Computed values

Compound, Space group, System, Functional, "Computed direct gap E_g,dir [eV]"
rhombohedral ordered Sr0.5Ca0.5SO4, "R-3, #148", "+1.6% [0001] uniaxial strain, lateral dimensions fixed", WC, 6.087